DFT results

thorium disulfide (0001) surface in P6_3/mmc by r²SCAN+D4 → surface energy per unit area 0.11 J/m²
Cu4Cd2Zn in R-3, (10-11) surface by r²SCAN → surface energy per unit area 1.24 J/m²
V4Au5N3 in P-6m2, (0001) surface by r²SCAN → surface energy per unit area 0.63 J/m²
Mn2Co4AlSn (01-18) surface in R-3m by r²SCAN → surface energy per unit area 2.00 J/m²